* monoclinic Zn2Fe(PO4)2·4H2O [P21/c, No. 14]: r2SCAN+U number of electrons in occupied 3d states per Zn atom 9.9, barycentre of the filled part of the Zn 3d band referenced to the valence band edge Ev -5.55 eV, number of electrons in occupied 3d states per Fe atom 6.2, barycentre of the filled part of the Fe 3d band referenced to the valence band edge Ev -3.04 eV, number of electrons in occupied 1s states per H atom 0.4, barycentre of the filled part of the H 1s band referenced to the valence band edge Ev -8.70 eV
* triclinic C15H18N2O4S [P-1, No. 2]: r2SCAN+rVV10 number of electrons in occupied 2p states per C atom 2.7, barycentre of the filled part of the C 2p band referenced to the valence band edge Ev -4.98 eV, number of electrons in occupied 1s states per H atom 0.7, barycentre of the filled part of the H 1s band referenced to the valence band edge Ev -5.09 eV, number of electrons in occupied 2p states per O atom 4.5, barycentre of the filled part of the O 2p band referenced to the valence band edge Ev -4.08 eV
* cubic AmFeBaNaO6 [F-43m, No. 216]: r2SCAN+U number of electrons in occupied 5p states per Ba atom 5.9, barycentre of the filled part of the Ba 5p band referenced to the valence band edge Ev -10.73 eV, number of electrons in occupied 3d states per Fe atom 5.6, barycentre of the filled part of the Fe 3d band referenced to the valence band edge Ev -5.87 eV, number of electrons in occupied 6d states per Am atom 1.7, barycentre of the filled part of the Am 6d band referenced to the valence band edge Ev -3.39 eV
* orthorhombic AlPd5Ti4 [Pmmm, No. 47]: DFT (r2SCAN) number of electrons in occupied 3d states per Ti atom 2.8, centroid of the occupied Ti 3d PDOS (EF = 0) -1.85 eV, number of electrons in occupied 4d states per Pd atom 9.2, centroid of the occupied Pd 4d PDOS (EF = 0) -3.91 eV, number of electrons in occupied 3p states per Al atom 2.3, centroid of the occupied Al 3p PDOS (EF = 0) -3.71 eV
* orthorhombic Ti2PbCaO6 [Amm2, No. 38]: DFT (r2SCAN) number of electrons in occupied 6s states per Pb atom 1.8, barycentre of the filled part of the Pb 6s band referenced to the valence band edge Ev -5.19 eV, number of electrons in occupied 6p states per Pb atom 0.9, barycentre of the filled part of the Pb 6p band referenced to the valence band edge Ev -3.18 eV, number of electrons in occupied 3d states per Ti atom 2.0, barycentre of the filled part of the Ti 3d band referenced to the valence band edge Ev -3.26 eV
* orthorhombic InZn2Pd [Cmcm, No. 63]: DFT (r2SCAN) number of electrons in occupied 4d states per Pd atom 9.5, centroid of the occupied Pd 4d PDOS (EF = 0) -3.52 eV, number of electrons in occupied 3d states per Zn atom 10, centroid of the occupied Zn 3d PDOS (EF = 0) -7.45 eV, number of electrons in occupied 5s states per In atom 1.4, centroid of the occupied In 5s PDOS (EF = 0) -5.67 eV
* Ti8PtCu3 [P4/mmm]: DFT (r2SCAN) number of electrons in occupied 3d states per Ti atom 2.9, centroid of the occupied Ti 3d PDOS (EF = 0) -1.46 eV, number of electrons in occupied 5d states per Pt atom 8.9, centroid of the occupied Pt 5d PDOS (EF = 0) -4.12 eV, number of electrons in occupied 3d states per Cu atom 9.7, centroid of the occupied Cu 3d PDOS (EF = 0) -3.53 eV
* FeSc2VO6 [P1]: r2SCAN+U number of electrons in occupied 2p states per O atom 5.0, barycentre of the filled part of the O 2p band referenced to the valence band edge Ev -3.95 eV